| Crystal | Space group | Theory | Cell volume per atom [Å³/atom] |
|---|---|---|---|
| trigonal AgSbOS | P3m1 | MACE-MPA-0 (machine-learned potential) | 20 |